Simulation summary

We ran LDA on Ti$_{2}$NbIn in Fm$\bar{3}$m, no. 225 and found that its V/N is 16.9 A^3/atom. We ran r2SCAN on CaCu$_{2}$ in Imma, no. 74 and found that its V/N is 18.2 A^3/atom. We ran LDA on ZrTiSi2 in P21/m and found that its V/N is 15.7 A^3/atom. We ran HISS+SOC on BeGaAlTe$_{4}$ in I$\bar{4}$, no. 82 ((001) biaxial strain, ε = -0.8%) and found that its V/N is 28.3 A^3/atom. When Y$_{2}$RuNi$_{3}$ in R$\bar{3}$m, no. 166 is calculated with PET-OMat-S (machine-learned potential), the V/N is 15.9 A^3/atom. When Pd$_{3}$In in Pm$\bar{3}$m, no. 221 is calculated with PET-OMAD-S (machine-learned potential), the V/N is 15.6 A^3/atom. We ran r2SCAN on In$_{3}$Al$_{2}$AsSb$_{4}$ in R3m, no. 160 ((0001) biaxial strain, ε = -1.5%) and found that its V/N is 30.8 A^3/atom. We ran r2SCAN on In$_{6}$Al$_{2}$N$_{5}$As$_{3}$ in Cm, no. 8 and found that its V/N is 18.0 A^3/atom. We ran PBEsol on Ca2V2O7 in P-1 (+1.5% uniaxial strain along [010]) and found that its V/N is 13.2 A^3/atom. When Ba2SH2 in P-3m1 is calculated with PBEsol, the V/N is 24.9 A^3/atom. We ran optB88-vdW on LiAgTeBr$_{6}$ in R3, no. 146 and found that its V/N is 28.7 A^3/atom. We ran rVV10 on ordered Ta$_{3}$Te$_{0.5}$S$_{1.5}$ in Amm2, no. 38 and found that its V/N is 19.9 A^3/atom.